DFT results

[r2SCAN+rVV10] non-polar orthorhombic (Pbcn) HfO2 with Ca on 3.12% of the cation sites, compensating vacancies on 1.56% of the O sites and uncompensated vacancies on 1.56% of the O sites, no applied stress, one SQS realization with cell contents Hf31CaO62: Q_Bader(Ca), mean = 1.58 e, Q_Bader(Hf), mean = 2.69 e, Q_Bader(O), mean = -1.37 e
[r2SCAN+rVV10] Hf0.5Zr0.5O2:Ca (Pca2₁, 3.12% cation-site substitution, 1.56% of O sites vacant for charge balance), (001) growth plane, -1% biaxial strain, disorder represented by a single quasi-random Zr16Hf15CaO63 supercell: Q_Bader(Ca), mean = 1.58 e, Q_Bader(Hf), mean = 2.72 e, Q_Bader(Zr), mean = 2.69 e, Q_Bader(O), mean = -1.36 e
[r2SCAN+rVV10] polar orthorhombic (Pca21) HfO2 with Ca on 3.12% of the cation sites and compensating vacancies on 1.56% of the O sites, clamped to the polar phase's (001) plane at -2% biaxial strain, in its own lowest orientation, one quasi-random Hf31CaO63 cell: Q_Bader(Ca), mean = 1.58 e, Q_Bader(Hf), mean = 2.73 e, Q_Bader(O), mean = -1.37 e
[r2SCAN+rVV10] antipolar orthorhombic (Pbca) ZrO2 with Ca on 3.12% of the cation sites and compensating vacancies on 1.56% of the O sites, clamped to the polar phase's (111) plane at +3% biaxial strain, in its own lowest orientation, one quasi-random Zr31CaO63 cell: Q_Bader(Ca), mean = 1.60 e, Q_Bader(Zr), mean = 2.69 e, Q_Bader(O), mean = -1.35 e
[r2SCAN+rVV10] charge-compensated Ca-doped tetragonal HfO2 (P42/nmc) with Ca on 6.25% of cation sites and vacancies on 3.12% of O sites, epitaxially strained to the (001) plane of the polar phase at 0% biaxial strain, in its own lowest-energy orientation, single Hf30Ca2O62 SQS (remark: the tetragonal cell is distorted, and is tetragonal only on average): Q_Bader(Ca), mean = 1.60 e, Q_Bader(Hf), mean = 2.73 e, Q_Bader(O), mean = -1.37 e
[r2SCAN+rVV10] Ca-doped m-HfO2 (P21/c), 6.25 cat% Ca, with 3.12% compensating O vacancies, no applied stress, one SQS realization with cell contents Hf30Ca2O62: Q_Bader(Ca), mean = 1.57 e, Q_Bader(Hf), mean = 2.71 e, Q_Bader(O), mean = -1.36 e
[r2SCAN+rVV10] Hf0.5Zr0.5O2:Ca (Pca2₁, 6.25% cation-site substitution, 3.12% of O sites vacant for charge balance), (111) growth plane, 0% biaxial strain, disorder represented by a single quasi-random Hf15Zr15Ca2O62 supercell: Q_Bader(Ca), mean = 1.58 e, Q_Bader(Hf), mean = 2.72 e, Q_Bader(Zr), mean = 2.68 e, Q_Bader(O), mean = -1.36 e
[r2SCAN+rVV10] P42/nmc tetragonal Hf0.5Zr0.5O2 containing 6.25% calcium and 6.25% tungsten on the metal sites, no applied stress, one SQS realization with cell contents Hf14Zr14Ca2W2O64 (remark: the tetragonal cell is distorted, and is tetragonal only on average): Q_Bader(Ca), mean = 1.60 e, Q_Bader(Hf), mean = 2.74 e, Q_Bader(Zr), mean = 2.70 e, Q_Bader(W), mean = 3.13 e, Q_Bader(O), mean = -1.34 e
[r2SCAN+rVV10] tetragonal (P42/nmc) ZrO2 with Ca on 6.25% of the cation sites and compensating vacancies on 3.12% of the O sites, stress-free, one quasi-random Zr30Ca2O62 cell: Q_Bader(Ca), mean = 1.60 e, Q_Bader(Zr), mean = 2.69 e, Q_Bader(O), mean = -1.35 e